1. vacuum-separated Hf0.5Zr0.5O2 (101) slab containing 6 cation planes and constructed from the tetragonal structure (space group P42/nmc), indexed on a 3.6 × 3.6 × 5.2 Å cell, Hf and Zr in alternate planes, bare, doped with 1 Ge for Hf per 45 Å² cell, dopants in the second cation layer: r2SCAN+rVV10 (remark: not checked against measurements) mean CN_eff(Ge) 4.0, average Ge bond length 1.802 angstrom, avg. Ge partial charge (Bader) 2.46 e, mean per-bond change in bond vector at large distances from the dopants 0.03 angstrom